We ran optB86b-vdW on Pt on the Mn site (Pt$_{\mathrm{Mn}}$) in MnCo$_{2}$Ge [Fm$\bar{3}$m, no. 225] (on 1 of 8 sublattice sites) and found that its total magnetic moment per cell is 38.71 Bohr magnetons and its largest local magnetic moment (spin contribution) is 3.047 Bohr magnetons.
We ran PBEsol on Y$_{6}$SbTe$_{3}$S$_{2}$ [C2/m, no. 12] (remark: without LO-TO splitting) and found that its highest phonon wavenumber at q = 0 (without LO–TO splitting) is 294 1/cm.